Computed values

Formula & Space group & Theory & Remark & Result \\
\hline
CaZrS$_3$O$_{12}$ & R3c & r2SCAN & signs depend on the cell's orientation & second-harmonic coefficient (d22) 0.88 pm/V; second-harmonic coefficient (d33) -0.73 pm/V; second-harmonic coefficient (d31) 0.67 pm/V \\
mercury cadmium sulfide HgCd$_4$S$_5$ & R3m & r2SCAN & signs depend on the cell's orientation & second-harmonic coefficient (d22) -27.1 pm/V; second-harmonic coefficient (d33) 26.3 pm/V; second-harmonic coefficient (d31) -14.9 pm/V \\
sodium calcium indium phosphide Na$_3$Ca$_3$InP$_4$ & P6$_3$mc & r2SCAN & signs depend on the cell's orientation & second-harmonic coefficient (d31) -15.9 pm/V; second-harmonic coefficient (d33) 8.03 pm/V \\
Zr$_4$O$_5$N$_2$ & I4cm & r2SCAN & signs depend on the cell's orientation & second-harmonic coefficient (d33) 2.48 pm/V; second-harmonic coefficient (d31) 1.57 pm/V \\